Calculated properties

With r2SCAN+rVV10, we obtain for Ba2S3 in I41md, no. 109 a volume of 28.5 Å^3/atom.

Calculations on Y2Al in Pnma with DFT-PBEsol yield a density of 4.41 g cm⁻³ and a density of states at the Fermi energy of 0.85 per eV per atom. In the lab, it shows a density of 4.344 g/cm³ (X-ray density).

With hybrid DFT (HSE06), we obtain for Ruddlesden–Popper Li2SrNb2O7 in I4/mmm, no. 139 a magnetic moment of 0.00 Bohr magnetons per atom.

With HSE06+D3, we obtain for LiMgGa3As4 in P-43m, no. 215 a computed VBM–CBM gap of 1.33 eV.

With derived from HSE06 and from r2SCAN's bands with HSE06's correction to the gap (with spin-orbit coupling), we obtain for MgBe2N2 in P-3m1, no. 164 (temperature: 300, carriers: holes, doping: 19) a computed fundamental gap including spin–orbit effects of 5.41 eV.

Calculations on niobium oxytribromide in P-421m, no. 113 with hybrid DFT (HSE06) yield a computed VBM–CBM gap of 3.00 eV.

With hybrid DFT (HSE06), we obtain for KLi3TiSe4 in P-43m, no. 215 a computed smallest direct band-gap energy Eg,dir of 3.55 eV.

Calculations on TiTaB4 in Immm, no. 71 with DFT (r2SCAN) yield a magnetic moment of 0.00 Bohr magnetons per atom.

Calculations on Ni2AlSi3 in C2221, no. 20 with DFT (r2SCAN) yield a spectral bandwidth of optical hyperbolicity of 0.00 eV, a chroma C* of 3, a L* colour parameter of 74, a CIELAB a* of -2, a yellowness (b*) of -2 and a lowest plasma energy ħω_p over all polarisations of 3.35 eV.

With Boltzmann transport with scattering in proportion to the density of states (r2SCAN's bands fitted to HSE06's, without spin-orbit coupling), we obtain for sulvanite-type copper tantalum selenide in P-43m, no. 215 (temperature: 300, bands: hse06, doping: 19) a Seebeck coefficient at 300 K and an electron concentration of 10¹⁹ cm⁻³ (scattering rate proportional to the DOS) of -368 uV/K and a Seebeck coefficient at 300 K and a hole concentration of 10¹⁹ cm⁻³ (scattering rate proportional to the DOS) of 324 uV/K.

With a calculation of effective masses (r2SCAN on HSE06's structure, without spin-orbit coupling), we obtain for AcZn3N3 in R-3, no. 148 a smallest principal effective mass of holes of 1.15 m₀, a hole effective mass in the heaviest direction of 2.62 m₀, a VB1–VB2 splitting at the VBM of 0.17 eV, a minimum CB to CB+1 separation ΔE_min around the CBM of 2.08 eV, a minimum splitting between the top two valence bands near the VBM of 0.00 eV and a larger of the average electron and hole effective masses in r2SCAN of 1.42 m₀.

Calculations on Cs2CdTiSe4 in Fddd with an optimally tuned hybrid with spin-orbit coupling yield a computed VBM–CBM gap of 4.13 eV.

With r2SCAN+rVV10, we obtain for K2TlCl3 in Cmmm, no. 65 a magnetic moment of 0.00 Bohr magnetons per atom.

With r2SCAN+rVV10, we obtain for Tl2PdS2 in Pbam, no. 55 a magnetic moment of 0.00 Bohr magnetons per atom.

With r2SCAN+rVV10, we obtain for Sn2Br3Cl3 in R3, no. 146 a density of 4.14 g cm⁻³, a decomposition energy (negative if stable) of 42 meV per atom and a cohesion energy of 2.86 eV per atom.

With r2SCAN+rVV10, we obtain for lithium borocarbide in P63/mmc, no. 194 a density of 2.18 g cm⁻³ and a cohesion energy of 5.66 eV per atom.